## Li2Mg3NpS6 [C2/m]
DFT (r2SCAN) results
V/N: 18.6 Å³ per atom

## Ba2Mg2Pd [C2/c]
DFT (r2SCAN) results
V/N: 33.2 Å³ per atom

## YNi2Rh3 [P6/mmm]
DFT (r2SCAN) results
V/N: 15.3 Å³ per atom

## C12H18CdN2O6 [C2/c]
r²SCAN+rVV10 results
V/N: 8.4 Å³ per atom